{"compound": "ThPb3 (111) surface", "space_group": "Pm-3m, #221", "method": "DFT (r2SCAN)", "surface energy [J/m2]": 0.50}
{"compound": "NdHfSbO6 (2-1-12) surface", "space_group": "P312, #149", "method": "DFT (r2SCAN)", "surface energy [J/m2]": 1.19}
{"compound": "scandium monosilicide (210) surface", "space_group": "Pnma, #62", "method": "DFT (r2SCAN)", "surface energy [J/m2]": 1.28}
{"compound": "Ag4CdGe2S7 (001) surface", "space_group": "Cc, #9", "method": "DFT (r2SCAN)", "surface energy [J/m2]": 0.35}
{"compound": "Lu3Fe7Co2 (01-12) surface", "space_group": "R-3m, #166", "method": "DFT (r2SCAN)", "surface energy [J/m2]": 1.98}
{"compound": "ZrMnGe2 (001) surface", "space_group": "Pbam, #55", "method": "DFT (r2SCAN)", "surface energy [J/m2]": 1.29}
{"compound": "sulphur dioxide (122) surface", "space_group": "Aea2, #41", "method": "r²SCAN+rVV10", "remark": "perhaps lowered by a distortion", "surface energy [J/m2]": 0.25}
{"compound": "ordered Mg0.75Cd0.25Se (210) surface", "space_group": "Pmn2_1, #31", "method": "r²SCAN+rVV10", "surface energy [J/m2]": 0.55}
{"compound": "BaSr2In6O12 (11-20) surface", "space_group": "P-6, #174", "method": "DFT (r2SCAN)", "surface energy [J/m2]": 1.03}
{"compound": "UTaC2 (10-14) surface", "space_group": "R-3m, #166", "method": "DFT (r2SCAN)", "surface energy [J/m2]": 1.73}
{"compound": "W11Al4 (110) surface", "space_group": "P4_2/mnm, #136", "method": "DFT (r2SCAN)", "surface energy [J/m2]": 3.08}
{"compound": "ruthenium ditelluride (210) surface", "space_group": "Pa-3, #205", "method": "DFT (r2SCAN)", "surface energy [J/m2]": 1.13}
{"compound": "Ti2WO6 (021) surface", "space_group": "P-31m, #162", "method": "r²SCAN+U+rVV10", "surface energy [J/m2]": 1.35}
{"compound": "Ca3Pd4Si4 (017) surface", "space_group": "Immm, #71", "method": "DFT (r2SCAN)", "surface energy [J/m2]": 1.06}
{"compound": "Bi4MgO8", "space_group": "P-1", "system": "(01-1) surface", "method": "DFT (r2SCAN)", "remark": "may be polar", "surface energy [J/m2]": 0.55}
{"compound": "Ba2DySbO6", "space_group": "Fm-3m", "system": "(100) surface", "method": "DFT (r2SCAN)", "surface energy [J/m2]": 1.18}